formula  space group  theory  result  experimental value
ordered Cd0.75Zn0.25Se0.5Te0.5  #156  GGA-PBE  Hill shear modulus 13.67 GPa; Hill-averaged Young's modulus 36.79 GPa; single-crystal elastic constant C11 56.13 GPa; single-crystal elastic constant C12 31.75 GPa; single-crystal elastic constant C13 27.41 GPa; single-crystal elastic constant C33 74.26 GPa  -
zinc-blende ScN  #216  r²SCAN+rVV10  Hill shear modulus 46.62 GPa; Hill-averaged Young's modulus 126.8 GPa; energy difference ΔE vs. the rock salt (B1) structure 380.9 meV/atom; Poisson's ratio (Voigt–Reuss–Hill average) 0.360; aggregate compressional wave velocity V_P 7.941 km/s  -
ZrSi3O8  #10  r²SCAN+D3(BJ)-ATM  Hill shear modulus 171.7 GPa; Hill-averaged Young's modulus 428.6 GPa; Poisson's ratio (Voigt–Reuss–Hill average) 0.248; aggregate compressional wave velocity V_P 10.45 km/s; polycrystalline transverse sound velocity 6.044 km/s  -
MnCoNi2B2  Fmm2  PET-OMat-S (machine-learned potential)  Hill shear modulus 107.5 GPa; Hill-averaged Young's modulus 276.4 GPa  -
rock-salt SnSe  #225  GGA-PBEsol  Hill shear modulus 32.75 GPa; Hill-averaged Young's modulus 82.38 GPa; single-crystal elastic constant C11 149.4 GPa; single-crystal elastic constant C12 10.26 GPa; single-crystal elastic constant C44 18.72 GPa; aggregate compressional wave velocity V_P 3.999 km/s  SnSe (Pnma): shear modulus = 9.7 GPa (ultrasonic pulse echo), Young's modulus = 26.4 GPa (ultrasonic pulse echo), longitudinal speed of sound = 2730 m/s (ultrasonic pulse echo)
Ga2PSb  P-4m2  optB88-vdW  Hill shear modulus 34.33 GPa; Hill-averaged Young's modulus 84.64 GPa; single-crystal elastic constant C11 105.1 GPa; single-crystal elastic constant C12 18.09 GPa; single-crystal elastic constant C13 35.52 GPa; single-crystal elastic constant C33 86.45 GPa  -
HfNb3Si4  #6  PET-OMat-S (machine-learned potential)  Hill shear modulus 103.2 GPa; Hill-averaged Young's modulus 259.3 GPa  -
ordered In0.5Al0.5As0.5Sb0.5  #25  GGA-PBE  Hill shear modulus 27.02 GPa; Hill-averaged Young's modulus 68.36 GPa  -